a-InGaZnO<sub>4</sub> obtained at a quenching rate of 3 K ps⁻¹, O atom (bonded to 2 In, 1 Ga and 1 Zn; 2.87 Å from the defect) at an O vacancy holding two H (charge +2; as one H on metal and a hydroxyl; the missing O was bonded to 2 In and 1 Ga; nearest metals Ga at 1.9 Å, In at 2.0 Å, In at 2.3 Å, Ga at 3.3 Å and Zn at 3.6 Å) by r2SCAN (remark: such values missed their lab check; a learned potential made the glass) -> ¹⁷O QCC (C_Q) 2.55 MHz, asymmetry parameter of the nuclear quadrupole interaction 0.81